Calculated properties

Task: estimate the r²SCAN result for V5MoMn4 [P4/mmm].
Answer: V 3d electron count per atom (filled states) 3.9, mean energy of the filled vanadium 3d states measured from the Fermi level -1.89 eV, Mo 4d electron count per atom (filled states) 5.4, mean energy of the filled molybdenum 4d states measured from the Fermi level -2.43 eV, Mn 3d electron count per atom (filled states) 5.8 and mean energy of the filled manganese 3d states measured from the Fermi level -2.44 eV

Q: What does r²SCAN+rVV10 give for Rb5PdAuO2 [P4/mmm]?
A: The Rb 4p electron count per atom (filled states) is 5.9, the mean energy of the filled rubidium 4p states measured from the Fermi level is -12.27 eV, the Pd 4d electron count per atom (filled states) is 9.2, the mean energy of the filled palladium 4d states measured from the Fermi level is -1.67 eV, the Au 5d electron count per atom (filled states) is 9.9 and the mean energy of the filled gold 5d states measured from the Fermi level is -4.33 eV.

Q: What does r²SCAN give for Rh8Pt2Sn [C2/m]?
A: The Sn 5p electron count per atom (filled states) is 2.6 and the mean energy of the filled tin 5p states measured from the Fermi level is -4.53 eV.

Task: estimate the r²SCAN+rVV10 result for AuNpI5 [C2/c].
Answer: Au 5d electron count per atom (filled states) 9.7, normalized first moment of the occupied Au 5d projected density of states about the VBM -3.12 eV, Np 6d electron count per atom (filled states) 2.4, Np 5f electron count per atom (filled states) 4.0, normalized first moment of the occupied Np 5f projected density of states about the VBM -1.03 eV and I 5p electron count per atom (filled states) 5.1

Q: What does r²SCAN+rVV10 give for Ba8RhN2 [C2/m]?
A: The Ba 5p electron count per atom (filled states) is 6.0, the mean energy of the filled barium 5p states measured from the Fermi level is -13.96 eV, the Rh 4d electron count per atom (filled states) is 9.1, the mean energy of the filled rhodium 4d states measured from the Fermi level is -1.68 eV, the N 2p electron count per atom (filled states) is 4.7 and the mean energy of the filled nitrogen 2p states measured from the Fermi level is -1.94 eV.

Task: estimate the r²SCAN+rVV10 result for InBr2F [Immm].
Answer: In 5s electron count per atom (filled states) 0.7, normalized first moment of the occupied In 5s projected density of states about the VBM -5.33 eV, In 5p electron count per atom (filled states) 0.8, normalized first moment of the occupied In 5p projected density of states about the VBM -2.66 eV, Br 4p electron count per atom (filled states) 5.3 and normalized first moment of the occupied Br 4p projected density of states about the VBM -1.23 eV

Task: estimate the r²SCAN result for V5Zn2Ga2 [C2/m].
Answer: V 3d electron count per atom (filled states) 4.0, mean energy of the filled vanadium 3d states measured from the Fermi level -1.34 eV, Zn 3d electron count per atom (filled states) 9.9, mean energy of the filled zinc 3d states measured from the Fermi level -7.47 eV, Ga 4s electron count per atom (filled states) 1.3 and mean energy of the filled gallium 4s states measured from the Fermi level -7.07 eV

Task: estimate the r²SCAN result for Ta6NiGa2 [P-62m].
Answer: Ga 4p electron count per atom (filled states) 2.5 and mean energy of the filled gallium 4p states measured from the Fermi level -3.02 eV

Task: estimate the r²SCAN result for Ni4Ir3 [I4/mmm].
Answer: Ni 3d electron count per atom (filled states) 8.7, mean energy of the filled nickel 3d states measured from the Fermi level -2.26 eV, Ir 5d electron count per atom (filled states) 7.9 and mean energy of the filled iridium 5d states measured from the Fermi level -3.82 eV

Q: What does r²SCAN+rVV10 give for Ba6Sb2AsN [P2_1/c]?
A: The As 4s electron count per atom (filled states) is 1.8, the normalized first moment of the occupied As 4s projected density of states about the VBM is -8.71 eV, the As 4p electron count per atom (filled states) is 4.9, the normalized first moment of the occupied As 4p projected density of states about the VBM is -0.80 eV, the N 2p electron count per atom (filled states) is 4.8 and the normalized first moment of the occupied N 2p projected density of states about the VBM is -0.90 eV.

Q: What does r²SCAN give for CaLaGe3 [Cmcm]?
A: The Ge 4p electron count per atom (filled states) is 3.0 and the mean energy of the filled germanium 4p states measured from the Fermi level is -2.93 eV.

Task: estimate the r²SCAN result for NaAlAs2O7 [P2_1/c].
Answer: O 2p electron count per atom (filled states) 5.0 and normalized first moment of the occupied O 2p projected density of states about the VBM -2.61 eV

Task: estimate the r²SCAN result for Hf4Fe5Al [P4/mmm].
Answer: Hf 5d electron count per atom (filled states) 3.1, mean energy of the filled hafnium 5d states measured from the Fermi level -2.35 eV, Fe 3d electron count per atom (filled states) 6.9, mean energy of the filled iron 3d states measured from the Fermi level -1.85 eV, Al 3p electron count per atom (filled states) 2.4 and mean energy of the filled aluminum 3p states measured from the Fermi level -3.75 eV

Task: estimate the r²SCAN result for CrFe5Rh6 [Immm].
Answer: Cr 3d electron count per atom (filled states) 4.9, mean energy of the filled chromium 3d states measured from the Fermi level -2.19 eV, Fe 3d electron count per atom (filled states) 6.4, mean energy of the filled iron 3d states measured from the Fermi level -3.96 eV, Rh 4d electron count per atom (filled states) 8.4 and mean energy of the filled rhodium 4d states measured from the Fermi level -3.19 eV

Q: What does r²SCAN give for Er2Co3Ga9 [Cmcm]?
A: The Ga 4p electron count per atom (filled states) is 2.1 and the mean energy of the filled gallium 4p states measured from the Fermi level is -3.79 eV.

Task: estimate the r²SCAN result for Zr3Cu4Sn4 [Immm].
Answer: Sn 5p electron count per atom (filled states) 3.2 and mean energy of the filled tin 5p states measured from the Fermi level -3.59 eV

Task: estimate the r²SCAN result for ordered Sc3In1.5Ga0.5 [P2_1/m].
Answer: Sc 3d electron count per atom (filled states) 1.9, mean energy of the filled scandium 3d states measured from the Fermi level -1.32 eV, In 5s electron count per atom (filled states) 1.2, mean energy of the filled indium 5s states measured from the Fermi level -5.92 eV, In 5p electron count per atom (filled states) 2.6 and mean energy of the filled indium 5p states measured from the Fermi level -2.23 eV

Q: What does r²SCAN give for Rb2PdTe3O12 [R-3m]?
A: The Rb 4p electron count per atom (filled states) is 6.0, the normalized first moment of the occupied Rb 4p projected density of states about the VBM is -8.72 eV, the Pd 4d electron count per atom (filled states) is 7.8, the normalized first moment of the occupied Pd 4d projected density of states about the VBM is -3.67 eV, the Te 5s electron count per atom (filled states) is 0.7 and the normalized first moment of the occupied Te 5s projected density of states about the VBM is -10.27 eV.

Q: What does r²SCAN+rVV10 give for Ir3Te8 [R-3]?
A: The Ir 5d electron count per atom (filled states) is 8.0, the mean energy of the filled iridium 5d states measured from the Fermi level is -3.56 eV, the Te 5s electron count per atom (filled states) is 1.9, the mean energy of the filled tellurium 5s states measured from the Fermi level is -12.31 eV, the Te 5p electron count per atom (filled states) is 4.0 and the mean energy of the filled tellurium 5p states measured from the Fermi level is -4.25 eV.

Task: estimate the r²SCAN result for Co3(C4O4)2(OH)2 [C2/m].
Answer: O 2p electron count per atom (filled states) 4.8 and normalized first moment of the occupied O 2p projected density of states about the VBM -5.62 eV

Task: estimate the r²SCAN+rVV10 result for K3Ce3TiSe8 [R-3m].
Answer: K 3p electron count per atom (filled states) 6.0, mean energy of the filled potassium 3p states measured from the Fermi level -14.45 eV, Ce 5d electron count per atom (filled states) 1.7, Ce 4f electron count per atom (filled states) 1.2, mean energy of the filled cerium 4f states measured from the Fermi level -0.34 eV and Ti 3d electron count per atom (filled states) 2.5

Q: What does r²SCAN give for Ca5Si2O8(CO3) [P21/c]?
A: The Si 3p electron count per atom (filled states) is 0.9, the normalized first moment of the occupied Si 3p projected density of states about the VBM is -3.63 eV, the C 2p electron count per atom (filled states) is 1.4, the normalized first moment of the occupied C 2p projected density of states about the VBM is -6.48 eV, the O 2p electron count per atom (filled states) is 5.2 and the normalized first moment of the occupied O 2p projected density of states about the VBM is -2.38 eV.

Task: estimate the r²SCAN result for Y2Cu2Ga [C2/c].
Answer: Y 4d electron count per atom (filled states) 2.1, mean energy of the filled yttrium 4d states measured from the Fermi level -2.11 eV, Cu 3d electron count per atom (filled states) 9.7, mean energy of the filled copper 3d states measured from the Fermi level -3.42 eV, Ga 4s electron count per atom (filled states) 1.2 and mean energy of the filled gallium 4s states measured from the Fermi level -6.63 eV

Q: What does r²SCAN give for Ti2ZnN [R-3m]?
A: The Ti 3d electron count per atom (filled states) is 2.8, the mean energy of the filled titanium 3d states measured from the Fermi level is -2.43 eV, the Zn 3d electron count per atom (filled states) is 9.9, the mean energy of the filled zinc 3d states measured from the Fermi level is -7.12 eV, the N 2p electron count per atom (filled states) is 4.1 and the mean energy of the filled nitrogen 2p states measured from the Fermi level is -5.62 eV.